Hg2VO3(AsO4) (Cm) was studied in r2SCAN meta-GGA, where its electrons per atom (filled shells, Hg 5d) equals 9.9, its band centre from the valence band top (filled shells, Hg 5d) equals -4.80 eV, its electrons per atom (filled shells, V 3d) equals 2.9, its band centre from the valence band top (filled shells, V 3d) equals -3.58 eV, its electrons per atom (filled shells, As 4s) equals 0.5 and its band centre from the valence band top (filled shells, As 4s) equals -9.22 eV.
Within r2SCAN+rVV10, Na₃Ca₃GaSb₄ (P6₃mc) is found to have a field gradient Vzz (Na) of -1.01 ×10²¹ V/m², a field gradient's asymmetry (Na) of 0.69, a quadrupole coupling size (Na) of 2.55 MHz, a highest NQR line (Na) of 1.37 MHz, a field gradient Vzz (Ca) of 0.78 ×10²¹ V/m² and a field gradient's asymmetry (Ca) of 0.55.
Within r2SCAN meta-GGA, the 119Sn nuclear gamma resonance (NGR) spectrum of BaAu₂Sn₂ (I4/mmm) is found to have an isomer shift against CaSnO3 or SnO2 (Sn) of 2.03 mm/s, a quadrupole splitting (Sn) of -0.65 mm/s, a field gradient Vzz (Sn) of 7.82 ×10²¹ V/m² and a field gradient's asymmetry (Sn) of 0.00.
Hf₃Zr₃PtBi₂ (P6̄2m) was studied in r2SCAN meta-GGA, where its states at the Fermi level per eV per atom of its element (Hf 5d) equals 0.65, its states at the Fermi level per eV per atom of its element (Zr 4d) equals 0.80, its states at the Fermi level per eV per atom of its element (Pt 5d) equals 0.19, its states at the Fermi level per eV per atom of its element (Bi 6s) equals 0.005 and its states at the Fermi level per eV per atom of its element (Bi 6p) equals 0.045.
Within r2SCAN meta-GGA, Ra₃Rh₂H₁₂ (P3̄m1) is found to have a volume of 15 Å³ per atom.
Rb₂Sb₂OF₁₀ (P2₁/c) was studied in r2SCAN meta-GGA, where its field gradient Vzz (O) equals 13.1 ×10²¹ V/m², its field gradient's asymmetry (O) equals 0.61, its quadrupole coupling size (O) equals 8.08 MHz and its highest NQR line (O) equals 2.28 MHz.
Within r2SCAN+rVV10, Cu₆TiNbTe₈ (P4̄m2) is found to have an absorption of a small sphere in water (400 to 700 nm) of 11 μm²/μm³ and an absorption of a small sphere in water (700 to 1350 nm) of 1.2 μm²/μm³.
Within r2SCAN+rVV10, C₁₆H₁₂BrNO₂ (P1̄) is found to have an energy above hull of 256 meV/atom, a cohesive energy of 5.20 eV/atom and a density of 1.73 g/cm³.